Task: estimate the PBE+D3(BJ) result for lithium tetrachlorogallate (C2/m) (-3% uniaxial strain along [010]).
Answer: a-axis length 11.91 Å, b 3.448 Å, length of lattice vector c 6.159 Å, mass density 2.920 g cm⁻³, average nearest-neighbour interatomic distance 2.377 Å and minimum distance from Ga to its nearest neighbors 2.305 Å

Q: What does DFT-r2SCAN give for TiMo2SnS8 (C2/m) (+2.25% uniaxial strain along [100])?
A: The calculated energy gap is 0.00 eV.